Computed values

Task: estimate the r2SCAN+U result for Cr₃Ir₄O₁₄ (P4₂/mnm).
Answer: formation energy per atom -1.52 eV atom⁻¹

Task: estimate the HSEsol result for KAg2I3 (P21/m).
Answer: formation energy per atom -0.76 eV atom⁻¹

Q: What does r2SCAN+U give for FeGaSb₂O₈ (Pmmm)?
A: The magnetic moment per atom is 0.00 μB/atom.

Q: What does DFT (PBEsol) give for LiSc₂Mg₂Ti₂C (R3̄m)?
A: The magnetic moment per atom is 0.00 μB/atom.